First-principles data

crystal & symmetry & case & functional & result & measured \\
\hline
Rb$_2$AgF$_4$ & I4/mmm & - & DFT-r2SCAN & formation enthalpy -2.3 eV atom⁻¹ & - \\
ordered Rb$_{0.6}$Na$_{0.4}$LuO$_2$ & R$\bar{3}$m & - & DFT-r2SCAN & formation enthalpy -3.0 eV atom⁻¹ & - \\
CePt2Sn2 & P4/nmm & - & DFT-PBE & theoretical band gap E$_g$ 0.0 eV & CePt2Sn2 (phase not stated): band gap 0 eV (a metal, no gap) \\
RbAuCl3 & C2/m & - & r2SCAN+rVV10 & V/N 28 A^3/atom & - \\
CsBH$_4$S$_4$ & Cc & start: r²SCAN & G0W0@r2SCAN & minimum direct G0W0 band gap (r2SCAN starting point) 6.58 eV; offset of the smallest direct gap above the band gap in G0W0 starting from r2SCAN 0.08 eV & - \\
Rb2FePd2Se4 & Fmmm & - & r2SCAN+rVV10 & magnetization M 0.0 Bohr magnetons per atom & - \\
KAs$_2$Te & C2/c & - & r2SCAN+rVV10 & magnetization M 0.0 Bohr magnetons per atom & - \\
ThC7 & C2/m & - & r2SCAN+rVV10 & V/N 11 A^3/atom & - \\
Ru$_2$CuBe$_3$ & P$\bar{3}$m1 & - & DFT-r2SCAN & volumetric mass density 7.94 g/cm3; crystal binding energy relative to isolated atoms 4.89 eV atom⁻¹; DOS at E$_F$ 0.38 per eV per atom & - \\
Zr3As & I-4 & - & DFT-r2SCAN & V/N 21 A^3/atom & - \\
ordered Ba$_{0.5}$Sr$_{0.5}$CrO$_2$ & P4/mmm & - & DFT-r2SCAN & V/N 14 A^3/atom & - \\
Cs$_2$HgF$_2$ & P4/nmm & - & DFT-r2SCAN & volumetric mass density 5.86 g/cm3; energy relative to competing phases 45 meV per atom; crystal binding energy relative to isolated atoms 2.96 eV atom⁻¹ & - \\